Calculated properties

According to r2SCAN, SnTe2 in Fd-3m (+3% biaxial strain in the (001) plane) has a N(E) within ~0.4 eV of EF of 0.543 states/eV per atom.

According to PBEsol, Al3Cu2AgO6 in C2/m, No. 12 ((001) in-plane biaxial strain of -0.5%) has a volume of 10.2 Å3/atom.

At the r2SCAN+rVV10 level, In2HN in R3m, No. 160 (fixed Li2HN cell) shows a N(E) within ~0.2 eV of EF of 0.146 states/eV per atom.

According to revPBE, a sheet of InSbTe3 has a theoretical energy gap of 0.32 eV.

According to PBEsol, lanthanum zinc titanate in R-3, No. 148 (remark: doubtful) has a harmonic mean of the directional hole effective masses of 0.956 m_e.

At the r2SCAN+rVV10 level, MoVNbSc in Pm, No. 6 shows a N(E) within ~0.2 eV of EF of 1.143 states/eV per atom and an avg. Fermi velocity vF of 2.945 10⁵ m/s.

According to LDA, Al7As3Sb4 in Cm, No. 8 (remark: doubtful: it includes the strain energy of another functional's geometry) has a formation energy of -0.28 eV/atom.

According to SCAN, 51R-SiC in R3m has a theoretical minimum direct energy gap of 3.523 eV. In experiments on SiC (cubic, F-43m), the smallest direct gap is 6.0 eV (300 K).